Computed values

crystal & case & theory & remark & result \\
\hline
indium zinc oxide (amorphous, 1 In per 1 Zn) & Zn atom (bonded to 4 O; 3.83 Å from the defect) at interstitial H (charge -1; as H on metal; nearest metals In at 1.8 Å, In at 1.9 Å, Zn at 2.9 Å, Zn at 3.0 Å and Zn at 3.2 Å) & HSE06 on r²SCAN geometries & such values missed their lab check; a learned potential made the glass; usually not the lowest form at this charge & ⁶⁷Zn NQCC (C_Q) 27.0 MHz \\
In-Ga-Zn oxide (amorphous, 1:3:2 metal atomic ratio) & Zn atom (neighbours O at 1.93, 1.97, 2.04 and 2.16 Å; nearest metal Zn at 2.68 Å; 3.68 Å from the defect) at interstitial H (charge +1; as a hydroxyl; nearest metals Ga at 2.4 Å, In at 2.6 Å, Ga at 2.7 Å, Zn at 2.9 Å and Ga at 3.2 Å) & HSE06 on r²SCAN geometries & such values missed their lab check; a learned potential made the glass; the sign means little, as η is near 1 & ⁶⁷Zn NQCC (C_Q) 22.2 MHz; EFG asymmetry parameter η 0.98 \\